Calculated properties

α-cristobalite SiO2(101) with 4.9 single silanols per nm², band of the bend of OH bonded to Si (mixed with the Si-O stretch of OH bonded to Si; motion of the slab's own bonds; the lower in wavenumber of 2 such; 2 modes per cell) at the reacting site before the step Zn-O-H* + HfCl4 → Zn-O-HfCl3* + HCl (earlier: ZnMe2 binds at O-H and loses Me as CH4, then H2O replaces the grafted group's Me with OH, releasing CH4), 1.6 nm² cell
functional: r2SCAN+rVV10
remark: such values missed their lab check in r2SCAN+rVV10
intensity-weighted harmonic frequency ΣI_iω_i/ΣI_i: 989 cm^-1

a-InGaZnO₄ with 6.9 surface OH sites per nm², band of the bend of OH bonded to Ga and In (the 2nd highest in wavenumber of 4 such; one mode per cell) at the reacting site before the step O-H* + WF6 → O-WF5* + HF, 1.2 nm² surface cell
functional: r2SCAN+rVV10
remark: such values missed their lab check in r2SCAN+rVV10; one small patch, and a learned potential made the glass
harm. freq.: 947 cm^-1
vibrational wavenumber in the harmonic approximation with hydrogen exchanged for deuterium: 714 cm^-1

otherwise hydrogen-covered silicon (110) face, band of the Si-H stretch of SiH bonded to Ge and two Si (one mode per cell) beside the reacting site before the step B2H6(g) → BH3* + BH3(g) (at two bonded surface atoms (bare Ge and bare Ge)), 1.3 nm² surface cell
functional: r2SCAN+rVV10
harm. freq.: 2129 cm^-1
anharmonic frequency (Morse estimate): 2048 cm^-1
vibrational wavenumber in the harmonic approximation with hydrogen exchanged for deuterium: 1531 cm^-1

β-Si₃N₄(0001) with 6.0 NH₂/nm² and 6.0 NH/nm², band of the Si-N stretch of NH2 bonded to Si (mixed with the bend of NH bonded to two Si; motion of the slab's own bonds; 2 modes per cell) at the reacting site after the step N-HfCl3* + NH3 → N-HfCl2(NH2)* + HCl (earlier: HfCl4 binds at N-H and loses Cl as HCl), 1.5 nm² surface cell
functional: r2SCAN+rVV10
remark: such values missed their lab check in r2SCAN+rVV10; the product may have lower forms
intensity-weighted harmonic frequency ΣI_iω_i/ΣI_i: 823 cm^-1

bare Mo(110), band of the antisymmetric C-H stretch of CH3 bonded to C (mixed with the antisymmetric C-H stretch of CH2 bonded to C and Zn; the 2nd highest in wavenumber of 3 such; one mode per cell) at the reacting site after the step ZnEt2 → ZnEt* + Et*, 1.1 nm² cell
functional: DFT (PBEsol)
remark: such values missed their lab check in r2SCAN+rVV10; the product may have lower forms
harm. freq.: 3010 cm^-1

Ge(111):H with one H on every atop site, band of the rock of CH3 bonded to N (the 2nd highest in wavenumber of 3 such; 3 modes per cell) at the reacting site after the step Ge-H* + Hf(NMe2)4 → Ge-Hf(NMe2)3* + HNMe2, 1.2 nm² surface cell
functional: DFT (PBEsol)
remark: the product may have lower forms
intensity-weighted harmonic frequency ΣI_iω_i/ΣI_i: 1098 cm^-1

wurtzite OZn, S–Ag complex (S_O–Ag_Zn), charge 0, nearly C3v symmetry, local vibrational mode: the 3rd highest of 3, in a phonon gap
functional: HSE06 at r2SCAN's lattice
remark: its lab check passed, but had no case like this
harm. freq.: 344 cm^-1

monoclinic HfO2 in P21/c, Ti on Hf's site next to interstitial H, charge 0, C1 symmetry, local vibrational mode: the highest of 3, mainly a stretch of O-H
functional: DFT (r2SCAN)
remark: rough, as the stretch pulls hard on its neighbours
harm. freq.: 3340 cm^-1
ω_harm (defect H → D): 2431 cm^-1
harmonic LVM frequency with one ¹⁶O located 0.98 Å from the defect H replaced by ¹⁸O: 3329 cm^-1